Simulation summary

Within r2SCAN+rVV10, the ligand transfer F* + HI → I* + HF, which hands I to a top Al atom (originally bonded to 4 F and 2 O) on non-crystalline AlOF (1.39 nm² supercell) (remark: one site of one small amorphous model; the starting site has a lower form) is found to have a I-Al distance at the transition state (a bond that the reaction forms) of 2.88 Å, a H-F distance at the transition state (a bond that the reaction forms) of 1.02 Å, a H-I distance at the transition state (a bond that the reaction breaks) of 2.06 Å, a F-Al distance at the transition state (a bond that the reaction breaks, shorter of two) of 2.00 Å, a F-Al distance at the transition state (a bond that the reaction breaks, longer of two) of 3.58 Å and a lower bound on the transition state's imaginary frequency of 22 cm-1.